r2SCAN run on Ni2RhPtSi2 [P4mm, No. 99] finished: calculated band-gap energy (incl. SOC) = 0.00 eV
r2SCAN run on Ti6NiTe2 [P-62m, No. 189] finished: calculated band-gap energy (incl. SOC) = 0.00 eV